Ba2HfTiO6 (barium hafnium titanium oxide) in No. 99
functional: r²SCAN
frequency of the strongest IR mode: 173 cm-1
intensity of the strongest infrared line: 7099 km/mol
total infrared intensity: 13854 km/mol
highest longitudinal-optic (LO) polar mode frequency: 761 cm-1

ZnBeS2 (zinc beryllium sulfide) in No. 122
functional: r²SCAN
electron–LO-phonon coupling constant α_e: 0.706
electron polaron binding energy: 38 meV
polaron effective mass m*_p (electron): 0.45 m0
Fröhlich coupling constant α for holes: 1.03
E_b (hole polaron): 56 meV
⟨ħω_LO⟩: 53 meV